Simulation summary

With r²SCAN+rVV10, we obtain for BaAg2In5 [Immm, No. 71] (partner: MgO(001), face: (1 0 3)) a W_adh with MgO(001) (DFT, r²SCAN+rVV10) of 0.55 J m⁻², a Wad/W_coh with MgO(001) (r²SCAN+rVV10) of 0.42 and an interfacial energy with MgO(001) (r2SCAN+rVV10) of 1.37 J m⁻².

Calculations on Li2CuSn [F-43m, No. 216] (partner: MgO(001), face: (1 1 0)) with r²SCAN+rVV10 yield a W_adh with MgO(001) (DFT, r²SCAN+rVV10) of 0.51 J m⁻², a Wad/W_coh with MgO(001) (r²SCAN+rVV10) of 0.26 and an interfacial energy with MgO(001) (r2SCAN+rVV10) of 1.74 J m⁻².

With r²SCAN+rVV10, we obtain for IrSb [P63/mmc, No. 194] (partner: MgO(001), face: (1 0 1)) a W_adh with MgO(001) (DFT, r²SCAN+rVV10) of 1.23 J m⁻² and a Wad/W_coh with MgO(001) (r²SCAN+rVV10) of 0.38.

With r²SCAN+rVV10, we obtain for SbTe2 [P-3m1, No. 164] a W_adh with MgO(001) (DFT, r²SCAN+rVV10) of 0.28 J m⁻² and an interfacial energy with MgO(001) (r2SCAN+rVV10) of 1.18 J m⁻².